DFT results

| Crystal | System | Functional | Remark | Result |
|---|---|---|---|---|
| a polycrystalline C11b MoSi2 interconnect line with a 0.5 nm nonconducting liner | trench twice as deep as wide, 295 K, diffuse walls, grains as long as the conductor is wide | r²SCAN + a Boltzmann-Landauer line model | not checked against measurements; some of the line model's inputs missed their lab checks; the grain boundaries' resistance may depend on the cell; the grain boundaries' resistance may not be converged | resistance per unit length for a 8 nm wide trench 47400 Ω/μm; resistance per unit length for a 10 nm wide trench 23000 Ω/μm; resistance per unit length for a 15 nm wide trench 6430 Ω/μm; resistance per unit length for a 20 nm wide trench 2660 Ω/μm; resistance per unit length for a 50 nm wide trench 178 Ω/μm |
| polar orthorhombic (Pca21) Hf0.5Zr0.5O2 with Lu on 6.25% of the cation sites and compensating vacancies on 1.56% of the O sites | (001) film at +2% biaxial strain, one quasi-random Hf15Zr15Lu2O63 cell | DFT (LDA) | not checked against measurements | a-axis lattice parameter 5.305 Å; lattice parameter b 5.107 Å; unit-cell parameter c 4.970 Å |
| H interstitial in amorphous InGaZnO₄ (cooling rate 270 K/ps) | 168-atom sample no. 1 | HSE06 (relaxed in HSE06) + transition-state theory with r²SCAN prefactors | a learned potential made the glass; the activation energy is too high, to judge by measurements | defect diffusivity at 100 °C in charge state +1, as log10(D in cm²/s) -19.1; defect diffusivity at 200 °C in charge state +1, as log10(D in cm²/s) -15.2; defect diffusivity at 300 °C in charge state +1, as log10(D in cm²/s) -12.7; defect diffusivity at 400 °C in charge state +1, as log10(D in cm²/s) -10.9 |
| gas-phase dissociative ionization e⁻ + EtCHO → CH2CH2CHO⁺ (much stretched) + H + 2 e⁻ | parent molecule: propanal | ωB97M-V//ωB97X-D3(BJ) | DFT may falsely share the charge between the ion's pieces | 0 K thermochemical limit for the reaction 12.39 eV |
| gas-phase reaction Zr(nBu)(NMe2)3 → ZrH(NMe2)3 + C4H8 | C4H8: 1-butene | transition-state theory on ωB97M-V//PBE0-D3(BJ) | not checked against measurements | lg(k∞/s⁻¹) at T = 200 °C -1.5; lg(k∞/s⁻¹) at T = 300 °C 1.0; lg(k∞/s⁻¹) at T = 400 °C 2.8 |
| rutile SnO₂ | Cd_Sn | r²SCAN with HSE06 band edges | the host's gap may be too narrow; the carriers probably lie mostly on the host's atoms | (0/-1) level relative to the valence band maximum 1.32 eV; (0/-1) level's depth below the conduction band minimum 1.53 eV; (-1/-2) level relative to the valence band maximum 1.79 eV; (-1/-2) level's depth below the conduction band minimum 1.06 eV |
| reaction O2* → 2 O* on Ru(0001) precovered with 1.3 chd per nm² | 1.59 nm² cell, chd: 1,3-cyclohexadiene | harmonic transition-state theory on r²SCAN+rVV10//rev-vdW-DF2 | the same calculation in rev-vdW-DF2 missed its lab check on clean surfaces' barriers; an adsorbed state may be short-lived; the search may have missed a lower arrangement of the layer; the saddle is mainly another motion than the bond's breaking | log10 of the forward rate constant in s⁻¹ at 200 °C 12.6; log10 of the forward rate constant in s⁻¹ at 300 °C 12.6; log10 of the forward rate constant in s⁻¹ at 400 °C 12.6 |
| one Cr atom on freestanding graphene with a single C vacancy surrounded by 3 substitutional N atoms in place of its rim atoms | - | rev-vdW-DF2 on r²SCAN+rVV10 geometries | not checked against measurements; the saddle is unconfirmed; leaving the opening costs more | barrier to cross the sheet from its landing position 1.79 eV |
| GaN | v_Ga–Fᵢ pair, charge -1, spin 1/2, about C1 symmetry | PBEsol on HSE06 geometries | - | summed spin population Σρ(F) 0.03 electrons; summed spin population Σρ(Ga) 0.01 electrons; summed spin population Σρ(N) 0.96 electrons |
| ninth transition state in the aqueous cleavage of the Si-O bond of Si(NH2)2(OH)-OSiH3 (a cluster model of silicon oxynitride) by water (helped by H3PO4) | 3 further explicit waters, etchant at 1 mol/L, associative path; at this point: Si-O breaks | B3LYP-D4/C-PCM | - | distance between the central Si and the leaving O 2.554 Å; unsigned wavenumber of the imaginary mode 63 1/cm |
| amorphous SiO2 with 4.1 OH per nm² | HfCl4 adsorbed on a full inhibitor layer of bis(dimethylamino)dimethylsilane (bound by SiMe2(NMe2)2 + H* → SiC4H12N* + C2H7N; 2.1 per nm²), 1.45 nm² cell, gas at 10 Pa | transition-state theory on ωB97M-V//r²SCAN+rVV10 | not checked against measurements; one patch of a glass that a learned potential made; the slab has a lower form; with estimated vibrations | log10 of the equilibrium fractional coverage by the intact molecule at 250 °C, ignoring reactions -0.9 |
| gaseous PtBr2(CO)⁺ | doublet, cation of: dibromo(carbonyl)platinum | ωB97X-D3(BJ) | - | central atom–ligand distance d(Pt–Br) 2.313 Å; d(Pt–C) 1.834 Å; θ(Br–Pt–Br) 169 deg; smallest Br–Pt–C bond angle 95 deg; ∠(Br–Pt–C)_max 96 deg |
| an O vacancy near the interface of SiO2 on Si3N4 | 0.4 Å into the amorphous SiO2 from interface 1, at a site bonded to 2 Si | DFT (r2SCAN) | one site in one model; shallow levels aren't counted; the carrier is trapped on other atoms nearby | most stable defect charge state with the Fermi energy at the amorphous Si₃N₄ valence-band edge 0.00 e; q(E_F = E_CBM), a-Si₃N₄ -2 e |
| amorphous In-Ga mixed oxide with a molar In-to-Ga ratio of 1:1 | O atom (bonded to 3 Ga at 1.82 to 1.93 Å), defect-free, quenched sample 1 | DFT (r2SCAN) | such values missed their lab check; a learned potential made the glass | ¹⁷O NMR quadrupolar coupling parameter C_Q 5.25 MHz; electric-field-gradient (EFG) asymmetry η 0.46 |
| amorphous oxide with a metal composition of In:Ga:Zn = 1:3:2 | In atom (with a share of the trapped electrons; neighbours O at 2.21, 2.28 and 2.37 Å; nearest metal Zn at 3.04 Å; 4.13 Å from the defect) at interstitial H (charge -1; as a hydroxyl; nearest metals Ga at 2.4 Å, Zn at 2.6 Å, In at 3.0 Å, Ga at 3.1 Å and Zn at 3.3 Å) | DFT (r2SCAN) | such values missed their lab check, which had only other elements; a learned potential made the glass; metals trap two of the electrons, and in HSE06 such forms are almost never as stable as charge +1; includes a lasting rearrangement of the glass | ¹¹⁵In quadrupolar coupling constant C_Q -299 MHz; electric-field-gradient (EFG) asymmetry η 0.64 |
| one Bi atom on free-standing monolayer 1H-MoS2 with two S vacancies, one in each face and as close as they can be | where it lands | r²SCAN+rVV10 | this method missed its lab check | out-of-plane distance from the centre plane of the sheet 2.28 Å |